NaAgO (F-43m) | SevenNet-l3i5 (machine-learned potential) | relative total energy (I4/mmm phase taken as zero) 288.3 meV/atom
α-cristobalite SiO2 (P41212) | DFT-PBEsol | relative total energy (I4/mmm phase taken as zero) -9.24 meV/atom